Simulation summary

Within a mean-field microkinetic model on optB88-vdW//rev-vdW-DF2 (worse than guessing on published processes), thermal ALD of NiSi on Ni/Si-terminated NiSi(010) (axes b < a < c) from NiCp2, then SiH2Cl2 (doses: 10 Pa for 2 s then 100 Pa for 10 s, with 5 s purges) (remark: this model missed its lab check; growth from the precursor alone may be false; the model has no sink for the precursor's carbon, so any that stays limits growth; some by-products' volatility is assumed; no growth of NiSi; that may be false, as this functional puts deposition too far uphill) is found to have a net Ni deposition per ALD cycle at 100 °C of 0.085 atoms/nm² and a net Si deposition per ALD cycle at 100 °C of 0.085 atoms/nm².